First-principles data

transition-state theory on optB88-vdW//r²SCAN+rVV10 (no better than guessing on published processes) gives the initial uptake of tricarbonyl(trimethylenemethane)ruthenium with no inhibitor on clean Pt(111) surface versus an a-SiO2 surface with 4.1 OH groups per nm² (gas-phase precursor at a pressure of 10 Pa) (remark: r2SCAN+rVV10 missed its lab check on sticking probabilities; first steps on ideal surfaces, not a film's selectivity; one patch of a glass that a learned potential made; the limits are for a further step that takes 1 s or no time; the reference surface relaxed to a lower form; the slab has a lower form; this approach missed its lab check on selectivity; uptake on Pt(111) may be too high) a lower limit of log10 r_uptake(Pt(111)) − log10 r_uptake(SiO2) at 250 °C of 4.7, a lower limit of log10 r_uptake(Pt(111)) − log10 r_uptake(SiO2) at 350 °C of 4.8, an upper limit of log10 of the uptake rate on Pt(111) over that on SiO2 at 250 °C of 6.9 and an upper limit of log10 of the uptake rate on Pt(111) over that on SiO2 at 350 °C of 8.7.